Computed values

According to HSE06, the Na_Zn–V_O pair in wurtzite zinc monoxide (space group P63mc, hexagonal) (0 charge state, S = 1/2, symmetry close to Cs) (remark: this charge is never the stable one) has a net unpaired spin on all sodium atoms combined of 0.09 electrons, a net unpaired spin on all oxygen atoms combined of 0.32 electrons and a net unpaired spin on all zinc atoms combined of 0.59 electrons.